We ran r²SCAN with spin–orbit coupling on Ti₄Lu₂O₁₁ in #15 and found that its SOC-induced valence-band spin splitting is 0.00 meV, its VB spin-splitting coefficient α is 0.00 eV Å, its SOC-induced conduction-band spin splitting is 0.00 meV and its coefficient α of the linear-in-k spin splitting in the conduction band is 0.00 eV Å.

We ran r²SCAN with spin–orbit coupling on ZnCd₄O₅ in #79 and found that its SOC-induced valence-band spin splitting is 0.00 meV and its SOC-induced conduction-band spin splitting is 0.00 meV.